Simulation summary

a calculation of effective masses (r2SCAN on HSE06's structure, without spin-orbit coupling) run on KTlO2 in R-3m finished: ⟨m_h*⟩ (r²SCAN) = 2.02 mₑ, electron density-of-states effective mass = 0.33 mₑ, m*_e along the lightest axis = 0.30 mₑ, heaviest principal electron mass = 0.41 mₑ, splitting between the lowest and next conduction bands at the conduction band minimum = 4.58 eV, hole density-of-states effective mass = 7.19 mₑ